At the BLYP level, Al<sub>3</sub>NP<sub>2</sub> [P6<sub>3</sub>mc] (at 2.5 GPa) shows a volume of 17.6 Å³/atom.